First-principles data

The band of the Si-O stretch of OH bonded to Si (mixed with the bend of OH bonded to Si; the lower in wavenumber of 2 such; one mode per cell) at the reacting site after the step O-HfCl2(OH)* + H2O → O-HfCl(OH)2* + HCl (earlier: HfCl4 binds at O-H and loses Cl as HCl, then H2O replaces the grafted group's Cl with OH, releasing HCl) on hydroxylated (101) face of α-cristobalite SiO₂ with 4.9 OH nm⁻² present as single silanols (supercell cross-section 1.6 nm²) was studied in DFT-PBEsol (remark: not checked against measurements; the product may have lower forms; rough, from few k-points), where its infrared intensity (per cell, summed over both in-plane directions) equals 23 km/mol. Within HSE06 on r2SCAN geometries, Ga interstitial at the Lomer dislocation in Si in Fd3̄m (Burgers vector 1/2⟨110⟩, line along ⟨110⟩, glide plane (001), core structure: 5/7 ring, one defect per 15.4 Å of line) (remark: the same calculation in r2SCAN missed its lab check; the crystal between the cell's cores is strongly sheared) is found to have a binding energy to the dislocation (positive if they attract, charge +1) of 1.49 eV. An In atom (neighbours O at 2.03, 2.11, 2.14, 2.20 and 2.22 Å; nearest metal In at 3.19 Å; 4.32 Å from the defect) at an O vacancy with one H 3.0 Å away (charge 0; as H on metal; the missing O was bonded to 1 In, 1 Ga and 1 Zn; the metals nearest to the vacant site are Zn at 1.7 Å, In at 2.1 Å, Ga at 2.5 Å, Zn at 3.2 Å and Zn at 3.5 Å) in a-InGaZnO₄ (cooling rate 270 K/ps) was studied in LAK on r2SCAN geometries (remark: a learned potential made the glass; this form is never the stable one in HSE06), where its net s spin on the atom (in its PAW sphere) equals 0.002 electrons, its net p spin on the atom (in its PAW sphere) equals 0.001 electrons and its net d spin on the atom (in its PAW sphere) equals 0.001 electrons. Within r2SCAN+rVV10 with PBEsol's Born charges and ε∞, K/Ta co-substituted Sr₄Ti₃O₁₀ (Ruddlesden-Popper phase, 2 K replacing Sr and 2 Ta replacing Ti in 2 f.u.) (lowest-energy arrangement found, stress-free, space group C2, axes of the ideal Ruddlesden-Popper cell with a ≤ b, single domain at 0 K, clamped strain) (remark: this method missed its lab check; the Ruddlesden-Popper cell can't hold tilts that may lower it; the cell is polar, so this may be a frozen ferroelectric's response) is found to have a permittivity between fields of ±1 MV/cm (along a) of 93.9, a polarization induced by 1 MV/cm (along a) of 8.23 μC/cm² and an energy density stored at 1 MV/cm (along a) of 3.75 J/cm³. Within PBEsol on HSE06 geometries, Ge on Al's site next to Zn on Al's site in wurtzite AlN in P63mc (charge -1, spin 1/2, about C1 symmetry) (remark: this charge is never the stable one) is found to have a net spin on all the Al atoms of 0.22 electrons, a net spin on all the Ge atoms of 0.23 electrons, a net spin on all the N atoms of 0.55 electrons and a net spin on all the Zn atoms of 0.00 electrons. An O atom (bonded to 2 In and 1 Ga; 2.89 Å from the defect) at an O vacancy holding two H (charge 0; as two H on metals; the missing O was bonded to 2 In and 1 Ga; nearest metals Ga at 1.9 Å, In at 2.0 Å, In at 2.1 Å, In at 3.4 Å and In at 3.8 Å) in amorphous In-Ga oxide (In:Ga = 2:1) was studied in DFT-r2SCAN (remark: not checked against measurements; a learned potential made the glass; the structure isn't a minimum in HSE06; includes a lasting rearrangement of the glass; with the core hole its sign may differ), where its initial-state O 1s binding-energy shift (relative to its element's mean in the defect-free film) equals -0.41 eV and its initial-state O 1s binding-energy shift (relative to the same atom without the defect) equals -0.26 eV. the reaction Al(CH3CH(CH2)CH3)3* → Al(CH3CH(CH2)CH3)2* + CH3CH(CH2)CH3* on Al/Sc-terminated Al3Sc(111) precovered with 15.3 Al per nm² (cell cross-section 2.03 nm^2) was studied in harmonic transition-state theory on rev-vdW-DF2 (remark: this method missed its lab check on clean surfaces' barriers; the surface itself rearranges; an adsorbed state may be short-lived; the layer rearranges into a higher form than its reference, and a lower one may exist; no saddle, as the path falls straight to the products; may be too fast, as any rise to the separated fragments isn't counted), where its log10 of the forward rate constant in s⁻¹ (200 °C) equals 13.0, its log10 of the forward rate constant in s⁻¹ (300 °C) equals 13.0 and its log10 of the forward rate constant in s⁻¹ (400 °C) equals 12.9. Within HSE06 on r2SCAN geometries, an O atom (bonded to 2 In and 1 Ga; 3.63 Å from the defect) at interstitial H (charge -1; as a hydroxyl; nearest metals In at 2.5 Å, In at 2.5 Å, In at 2.6 Å, In at 2.8 Å and Ga at 3.0 Å) in indium gallium oxide (amorphous, 1 In per 1 Ga) (remark: such values missed their lab check; a learned potential made the glass; metals trap two of the electrons, and in HSE06 such forms are almost never as stable as charge +1; includes a lasting rearrangement of the glass; the sign means little, as η is near 1) is found to have a quadrupole coupling C_Q of ¹⁷O of 4.83 MHz. Tc_In in bixbyite In₂O₃ (charge +1, spin 3/2, on the In site with 6 O at a mean 2.18 Å, about S6 symmetry, nucleus: Tc with 6 O at 2.04 Å, part of the defect and with the most spin) was studied in r2SCAN on HSE06 geometries (remark: transition-metal guests' couplings missed their lab check; the orbital term is left out, and may be large), where its isotropic ⁹⁹Tc hyperfine coupling a equals -306 MHz and its axial ⁹⁹Tc hyperfine coupling b (A∥ = a + 2b) equals 6.24 MHz. Within ωB97M-V//r2SCAN+rVV10, the reaction SiH3* → SiH2* + H* (decomposition of an adsorbed fragment; the group's H moves to a surface P atom that is three or more bonds from its site, and its Si atom bonds to a surface In atom that is two bonds from its site) at two bonded surface atoms (In-SiH3 and P-H) on otherwise adsorbate-free InP(110) surface (periodic surface cell, 1.47 nm²) (remark: r2SCAN+rVV10 missed its lab check on barriers) is found to have an activation barrier of 1.97 eV and a reverse barrier of 1.21 eV. Within DFT-PBEsol, the band of the antisymmetric C-H stretch of CH3 bonded to C (4 modes per cell) at the reacting site after the step ZnEt2 → ZnEt* + Et* on clean Ru(0001) (supercell cross-section 1.0 nm²) (remark: the product may have lower forms) is found to have a mean length of the stretching bonds of 1.104 Å. Within r2SCAN+rVV10, Si₀.₅Ge₀.₅(100)-p(2×2) buckled dimers + 9.8 H/nm² (adsorbed on the bare surface) (1.23 nm^2 surface supercell) (remark: a rebuilt layer, which a real surface needn't reach; one random arrangement of the alloy) is found to have a mean Bader charge before the modification (surface Ge bonded to 1 H of the added atoms) of 0.00 e, a mean Bader charge after the modification (surface Ge bonded to 1 H of the added atoms) of 0.10 e, a mean length of the intact back bonds to Ge, Si before the modification (surface Ge bonded to 1 H of the added atoms) of 2.491 Å and a mean length of the intact back bonds to Ge, Si after the modification (surface Ge bonded to 1 H of the added atoms) of 2.415 Å. the vapor-phase conversion of Ga(C₂H₅)₃ to Ga(N(CH₃)₂)(C₂H₅)₂ by ligand exchange with SiH₃N(CH₃)₂ (byproduct SiH₃CH₂CH₃) was studied in transition-state theory with Eckart tunneling on ωB97M-V//ωB97X-D3(BJ) (remark: not checked against measurements), where its log10 of the reaction probability per collision (100 °C, high-pressure limit) equals -15.2, its log10 of the reaction probability per collision (200 °C, high-pressure limit) equals -13.6, its log10 of the reaction probability per collision (300 °C, high-pressure limit) equals -12.5 and its log10 of the reaction probability per collision (400 °C, high-pressure limit) equals -11.6. Within DFT-HSE06, the B_C–Al_C center in cubic diamond (C) (charge +1, spin 1/2, about Cs symmetry, nucleus: C with 3 C at 1.50 Å and 1 Al at 1.84 Å, with the most spin) (remark: probably depends on the cell's size) is found to have a principal ¹³C hyperfine value (smallest in size) of 1.94 MHz, a principal ¹³C hyperfine value (middle in size) of 2.19 MHz, a principal ¹³C hyperfine value (largest in size) of 90.5 MHz and a core-polarization part of the isotropic ¹³C hyperfine coupling of -34.2 MHz. A primary S recoil in MoS₂ (2H polytype, coordinated by 3 Mo, 150-atom supercell, T = 0 K, r2SCAN+rVV10 lattice parameters, recoil direction about 3° from [101̄0] and 65° from the direction to a bonded neighbor, impact parameter 1.4 Å with the Mo atom 3.7 Å ahead, single trajectory at a recoil energy of 15.7 eV) was studied in HSE06 on r2SCAN geometries (remark: not checked against measurements), where its energy stored in the relaxed damage equals 6.06 eV. The reaction H2 → H* + H* (dissociative adsorption) on rutile-phase TiO₂(110) without adsorbates (periodic surface cell, 1.15 nm²) was studied in r2SCAN+rVV10 (remark: a product with both H on O may be much lower; sensitive to the slab's thickness), where its zero-point correction to the reaction energy (from the separated reactants to the product) equals 0.18 eV. Within optB88-vdW on rev-vdW-DF2 geometries, an ordered monolayer of the carboxylic acid C5H10O2 (R-COOH → RCOO* + ½ H2, R = butyl) on bare CoSi2(111), ending in a Si-Co-Si trilayer (grafting density 4.1 molecules/nm², 2 per simulation cell) (remark: this kind of calculation missed its lab check; such changes were mostly too negative; noisy by about 0.05 eV) is found to have a change in work function on coating of -2.54 eV. Within LAK on r2SCAN geometries, an O atom (bonded to 3 In and 1 Ga; 3.55 Å from the defect) at interstitial H (charge +1; as a hydroxyl; nearest metals Ga at 2.3 Å, In at 2.7 Å, Ga at 3.1 Å, In at 3.3 Å and Ga at 3.3 Å) in indium gallium oxide (amorphous, 1 In per 2 Ga) (remark: such values missed their lab check; a learned potential made the glass) is found to have a quadrupole coupling C_Q of ¹⁷O of -2.78 MHz. gaseous InMe2(OiPr) (name: isopropoxodimethylindium) was studied in G0W0@ωB97X-D3(BJ)//ωB97X-D3(BJ) (remark: not checked against measurements), where its binding energy of occupied level 14 (counted from the highest, with levels of like energy grouped) equals 23.4 eV, its binding energy of occupied level 15 (counted from the highest, with levels of like energy grouped) equals 24.1 eV, its binding energy of occupied level 16 (counted from the highest, with levels of like energy grouped) equals 24.2 eV, its binding energy of occupied level 17 (counted from the highest, with levels of like energy grouped) equals 24.4 eV and its binding energy of occupied level 18 (counted from the highest, with levels of like energy grouped) equals 29.2 eV. Within PBEsol on rescaled r2SCAN geometries, cleavage along a (111) plane doped with Ru at Ir sites in Ir in Fm3̄m (Ru areal density 3.91 nm⁻², i.e. 1 per 4 in-plane primitive cells, uncharged cell, interlayer spacing 2.22 Å at the cut) (remark: the same calculation in r2SCAN missed its lab check; may be of another magnetic state) is found to have a change in the relaxed work of separation per Ru atom (its segregation energy from the crystal to the new surface, negative if it embrittles) of 0.27 eV and a relative change in the relaxed work of separation (from the pure crystal's) of 3.1 %. Within DFT-PBEsol, the band of the symmetric C-H stretch of CH3 bonded to Si (3 modes per cell) at the reacting site before the step O-SiMe3* + Al2Me6 → O-Al2Me5* + SiMe4 (earlier: SiMe3(NMe2) binds at O-H and loses NMe2 as HNMe2) on hydroxylated α-Al₂O₃(0001) surface with 15.3 bridging OH groups per nm² (supercell cross-section 1.4 nm²) (remark: such values missed their lab check in r2SCAN+rVV10) is found to have a harmonic wavenumber (intensity-weighted mean) of 2936 cm-1. Sr on Hf's site next to interstitial H in HfZrO4 in Pc (polar orthorhombic phase, Hf and Zr in alternate (001) planes, charge 0, spin 1/2, about C1 symmetry, nucleus: O with 1 O at 2.08 Å, 2 Zr at 2.21 to 2.31 Å and 2 Hf at 2.23 to 2.24 Å, 2.08 Å from the atom with the most spin) was studied in r2SCAN on HSE06 geometries (remark: this charge is never the stable one), where its quadrupole coupling eQVzz/h of ¹⁷O equals -5.25 MHz and its net spin on the atom (in its Voronoi cell) equals 0.354 electrons. Within DFT-HSE06, the F_O–Be_Ga center in beta-Ga₂O₃ (charge +1, spin 1/2, on the Ga site with 4 O at a mean 1.84 Å and the O site with 3 Ga at a mean 1.91 Å, about C1 symmetry, nucleus: Ga with 4 O at 1.81 to 1.93 Å, 1.93 Å from the atom with the most spin) (remark: the isotropic part lacks core polarization) is found to have a principal ⁶⁹Ga hyperfine value (smallest in size) of -65.6 MHz, a principal ⁶⁹Ga hyperfine value (middle in size) of -67.6 MHz and a principal ⁶⁹Ga hyperfine value (largest in size) of -70.3 MHz. a near-interface Ga dangling bond with three N back-bonds at HfO₂/GaN(0001) (0.7 Å into the GaN from interface 1, the Ga face, (0001), of GaN against HfO2, total charge 0, reaction: Ga-H + HF → Ga-F + H2) was studied in HISS + transition-state theory with a kT/h prefactor (remark: one path at one site in one model; not checked against measurements), where its log10 of the zero-point-corrected forward rate per second (at 125 °C) equals 4.8, its log10 of the zero-point-corrected forward rate per second (at 400 °C) equals 8.3, its log10 of the zero-point-corrected reverse rate per second (at 125 °C) equals -2.6 and its log10 of the zero-point-corrected reverse rate per second (at 400 °C) equals 3.9. The 84 O atoms in amorphous In-Ga-Zn-O (In:Ga:Zn = 1:3:6) (quenched, defect-free, sample ID 7) was studied in HSE06 on r2SCAN geometries (remark: such values missed their lab check; a learned potential made the glass), where its mean size of the quadrupole coupling C_Q of ¹⁷O (over all) equals 4.00 MHz, its mean size of the quadrupole coupling C_Q of ¹⁷O (over the 48 bonded to 3 metals) equals 5.03 MHz and its mean size of the quadrupole coupling C_Q of ¹⁷O (over the 35 bonded to 4 metals) equals 2.60 MHz. splitting of RuCl(CO)* into RuCl* + CO* on the mixed aluminum/ruthenium-terminated RuAl(110) surface was studied in harmonic transition-state theory on optB88-vdW//rev-vdW-DF2 (remark: the same calculation in rev-vdW-DF2 missed its lab check on barriers; the barrier may be too low, as DFT didn't follow the whole path; an earlier saddle may be higher), where its log10 of the forward rate constant in s⁻¹ (200 °C) equals 9.8, its log10 of the forward rate constant in s⁻¹ (300 °C) equals 10.4, its log10 of the forward rate constant in s⁻¹ (400 °C) equals 10.9 and its log10 of the backward rate constant in s⁻¹ (300 °C, per site at unit coverages) equals 6.1. Within r2SCAN-D4//ωB97X-D3(BJ), the gas-phase ion-pair formation e⁻ + BMe2(CH2SiMe3) → BMe2⁺ + CH2SiMe3⁻ + e⁻ (remark: not checked against measurements) is found to have a thermochemical threshold energy at 0 K of 9.58 eV. Within r2SCAN + T-matrix and Boltzmann transport, Au on Hf's site in monoclinic HfO2 in P21/c (charge -3, Au relaxed off the site, like an interstitial beside a vacancy, no free-carrier scattering, averaged over directions) (remark: this method missed its lab check on dopants that give free carriers; the defect's scattering is probably a little low; the host's anharmonic force constants fit less well than usual) is found to have a threshold defect concentration (lowering the lattice thermal conductivity at 300 K by 10%) of 1.2e+19 cm⁻³ and a threshold defect concentration (lowering the lattice thermal conductivity at 300 K by 50%) of 2e+20 cm⁻³. Within HSE06 on r2SCAN geometries, an O atom (bonded to 4 In; 3.21 Å from the defect) at an O vacancy holding two H (charge +2; as one H on metal and a hydroxyl; the missing O was bonded to 4 In; nearest metals In at 2.2 Å, In at 2.2 Å, In at 2.2 Å, In at 2.7 Å and In at 3.8 Å) in indium gallium oxide (amorphous, 3 In per 1 Ga) (remark: such values missed their lab check; a learned potential made the glass) is found to have a quadrupole coupling C_Q of ¹⁷O of -1.95 MHz. Within LC-ωPBE-D3(BJ)/SMD//B3LYP-D4, the aqueous oxidation of the Si-H bond of SiH2(NH2)-H (a cluster model of hydrogen-rich nitride or polysilazane) by HO2⁻ (3 further explicit waters, etchant at 1 mol/L, multistep oxidation) (remark: this method missed its lab check; the change with temperature is unreliable; probably overstates the barrier, as another protonated group would leave first) is found to have a log10 of the Eyring rate per bond in s⁻¹ (80 °C, 1 mol/L of etchant) of -1.7. Within DFT-r2SCAN, Li at the bcc Mo Σ5 (310)[001] symmetric tilt GB (one solute per 0.78 nm² of GB, occupying the most loosely packed Mo site) (remark: this method missed its lab check) is found to have a segregation energy from a substitutional site in bulk Mo (negative if bound) of -0.17 eV. A Zn atom (bonded to 4 O; to 5 O without the defect; 2.32 Å from the defect) at an O vacancy holding one H (charge +1; as H on metal; the missing O was bonded to 1 In and 3 Zn; nearest metals Zn at 2.0 Å, In at 2.2 Å, Zn at 2.3 Å, In at 3.0 Å and Zn at 3.1 Å) in indium zinc oxide (amorphous, 1 In per 1 Zn) was studied in LAK on r2SCAN geometries (remark: such values missed their lab check; a learned potential made the glass; includes a lasting rearrangement of the glass), where its quadrupole coupling C_Q of ⁶⁷Zn equals 26.4 MHz.